Simulation summary

Ba3Au4Ga4 in Immm, (112) surface
functional: r2SCAN meta-GGA
surface energy: 0.66 J m⁻²

Si16BC14N(001) slab in Pmm2, #25
functional: r2SCAN meta-GGA
remark: may be polar
surface energy: 3.02 J m⁻²

TlNbSe3(100) slab in Cmc21, #36
functional: r²SCAN+rVV10
remark: perhaps lowered by a distortion
surface energy: 0.27 J m⁻²

Bi4As4O11S(010) slab in Pc, #7
functional: r²SCAN+D4
surface energy: 0.29 J m⁻²

Sr3In4Ga2As6(010) slab in P2/m, #10
functional: r2SCAN meta-GGA
surface energy: 0.69 J m⁻²

Pt2ZrO4(101) slab in I41/a, #88
functional: r2SCAN meta-GGA
surface energy: 0.92 J m⁻²

In3SbTe3(31-1) slab in Cm, #8
functional: r²SCAN+rVV10
surface energy: 0.42 J m⁻²

ErScZr2Ru4 in P4/mmm, (312) surface
functional: r2SCAN meta-GGA
surface energy: 2.32 J m⁻²